First-principles data

LDA run on A-type NiSi2/Si at a doping level of 3 × 10²⁰/cm³ finished: n-type SBH = 0.312 eV, ideal work of separation = 2.73 J/m², depth at which the Fermi level lies in the slab's own bands = 0.00 eV, common logarithm of the n-contact specific contact resistance = -9.11 Ω cm², log10 of the p-type specific contact resistance = -9.01 Ω cm²